DFT-r2SCAN predicts that the (110) surface plane of Rb₂Pt(CN)₄ [Imma, no. 74] has a surface energy of 0.24 J/m².

r2SCAN+rVV10 gives the (001) surface plane of La₂NiSb [Pnma, no. 62] a surface energy of 1.01 J/m².

DFT-r2SCAN gives the (310) surface plane of Ti₆TaRe₂ [C2/m, no. 12] a surface energy of 2.39 J/m².

DFT-r2SCAN predicts that the (101) surface plane of Sc₅Si₄ [P4₁2₁2, no. 92] has a surface energy of 1.47 J/m².

DFT-r2SCAN predicts that the (310) surface plane of Ta₃Pd [Pm3̄n, no. 223] has a surface energy of 2.80 J/m².

DFT-r2SCAN gives the (001) surface plane of NaTbSi₂O₆ [P1̄, no. 2] a surface energy of 1.27 J/m².

DFT-r2SCAN gives the (110) surface plane of Ho₃PbN [Pm3̄m, no. 221] a surface energy of 1.12 J/m².

r2SCAN+rVV10 gives the (011̄8) surface plane of ZnAlAsS [R3m, no. 160] a surface energy of 0.84 J/m².

DFT-r2SCAN predicts that the (001) surface of BaPdP2O7 [P-1] has a surface energy of 0.06 J/m².

DFT-r2SCAN gives the (021) surface plane of NbSb₃O₇ [C222₁, no. 20] (remark: perhaps lowered by a distortion) a surface energy of 0.05 J/m².

r2SCAN+D4 predicts that the (001) surface plane of Yb₂Te₅O₁₃ [P1̄, no. 2] has a surface energy of 0.35 J/m².

DFT-r2SCAN gives the (112̄0) surface plane of Ti₂Ni₃Zn [P6₃/mmc, no. 194] a surface energy of 2.14 J/m².